Computed values

PuCaO<sub>4</sub> (space group R-3m), neutral Ca-on-Pu antisite (Ca<sub>Pu</sub>), 24-atom cell, from the pure elements / GGA-PBEsol (remark: doubtful) / ΔE<sub>f</sub>: 6.27 eV